Compound & Space group & System & observed & Method & Remark & Result \\
\hline
hexagonal Na2LiSb & No. 186 & - & - & GGA-PBEsol & doubtful & static dielectric constant κ 16.0 \\
rock-salt NbC & Fm-3m & - & formation enthalpy -138.9 kJ/mol (298 K) & GGA-PBE & - & ΔH_f -0.64 eV per atom \\
WMoSi4 & P4/mmm & - & - & rSCAN & - & DOS within ~0.2 eV of E_F 0.072 states/eV per atom \\
zinc-blende SiC & - & +2% strain along [001], no Poisson relaxation & unstrained SiC (3C, F-43m): smallest direct gap 5.8 eV (X5v-X1c critical point transition, assigned with band calculation, reflectivity) & HSE06@PBE & - & calculated direct band gap 5.715 eV \\
tetragonal RbCaAs & No. 129 & - & - & GGA-PBEsol & - & lowest ω_opt(Γ) (< 0 if imaginary) 46.06 cm^-1; orientation-averaged phonon thermal conductivity at room temperature 1.470 W/mK; in-plane (⊥ c) lattice thermal conductivity at room temperature 1.782 W/mK; lattice contribution to the c-axis thermal conductivity at room temperature 0.846 W/mK; κ_l,avg (300 K, no isotope scattering) 1.485 W/mK \\
tetragonal Ba2MoWO8 & No. 82 & - & - & PET-OMAD-S (machine-learned potential) & - & bulk modulus B 60 GPa \\
rhombohedral HfV2B6 & No. 166 & - & - & PET-OMAD-S (machine-learned potential) & - & Voigt–Reuss–Hill shear modulus 222.2 GPa; Young's modulus E in the Hill approximation 512.3 GPa; maximum phonon frequency at Γ (simulation cell) 947.4 cm^-1; alloy formation enthalpy from the P6/mmm parent compounds HfB2 and VB2 58.74 meV atom⁻¹; Poisson's ratio (Voigt–Reuss–Hill average) 0.152; v_L (polycrystal) 8.466 km/s \\
tetragonal MgZn2Te3 & No. 119 & - & - & GGA-PBEsol & - & ΔH_f -0.52 eV per atom \\